Simulation summary

HCOOH(a) → HCO(a) + OH(a) on Ir(111) precovered with 7.8 × 10¹⁴ CO/cm², A = 1.03 nm²; rev-vdW-DF2 (remark: this method missed its lab check on clean surfaces' barriers; the layer rearranges into a higher form than its reference, and a lower one may exist; any barrier to entering the layer is left out); energy of the transition state relative to the gas-phase reactant 0.16 eV
HCHO* dissociation to CH2* + O* on Br/Mo(110) with 6.2 Br atoms/nm², A = 1.12 nm²; r²SCAN+rVV10//rev-vdW-DF2 (remark: the same calculation in rev-vdW-DF2 missed its lab check on clean surfaces' barriers; any barrier to entering the layer is left out); energy of the transition state relative to the gas-phase reactant -1.65 eV
cleavage of Si2H6* into SiH3SiH2* and H* on the (10-15) face of ruthenium predosed with 2.4 Me-amd per square nanometre, 1.69 nm² cell, Me-amd: N,N'-dimethylacetamidinate; RPBE//rev-vdW-DF2 (remark: any barrier to entering the layer is left out); energy of the transition state relative to the gas-phase reactant -1.47 eV
RhCl(PF3)2* → Rh(PF3)2* + Cl* on Rh(100); r²SCAN+rVV10//rev-vdW-DF2 (remark: the same calculation in rev-vdW-DF2 missed its lab check; it probably has a faster way to split); energy of the transition state relative to the gas-phase reactant -4.33 eV
elementary step SiH3N(CH3)2* ⟶ N(CH3)2* + SiH3* on CoSi2(111) (Si termination) precovered with 3.6 CO/nm², A = 1.12 nm²; rev-vdW-DF2 (remark: this method missed its lab check on clean surfaces' barriers; a lower path may have been missed; any barrier to entering the layer is left out); energy of the transition state relative to the gas-phase reactant -0.29 eV
Si2Cl6(ads) → SiCl2SiCl3(ads) + Cl(ads) on tetragonal MoSi2(112) (Si termination, Cl precoverage 6.5 nm⁻²), A = 1.24 nm²; rev-vdW-DF2 (remark: this method missed its lab check on clean surfaces' barriers; the saddle has no imaginary mode on a rigid slab; the surface itself rearranges; the layer rearranges into a higher form than its reference, and a lower one may exist; may include a further rebuilding of the surface; the barrier may be too low, as DFT didn't follow the whole path); energy of the transition state relative to the gas-phase reactant 1.30 eV
the reaction Al(C2H5)3* → Al(C2H5)2* + C2H5* on Al-terminated RuAl(100) precovered with 5.6 Cl per nm², 1.07 nm² cell; RPBE//rev-vdW-DF2 (remark: the search may have missed a lower arrangement of the layer; any barrier to entering the layer is left out); energy of the transition state relative to the gas-phase reactant 0.09 eV
the reaction Al(CH3CH(CH2)CH3)3* → Al(CH3CH(CH2)CH3)2* + CH3CH(CH2)CH3* on Al-terminated θ-CuAl2(001) precovered with 5.5 I per nm², 1.83 nm² cell; RPBE//rev-vdW-DF2 (remark: the surface itself rearranges; the layer rearranges into a higher form than its reference, and a lower one may exist; the search may have missed a lower arrangement of the layer; only an estimate, as no saddle converged); energy of the transition state relative to the gas-phase reactant 2.10 eV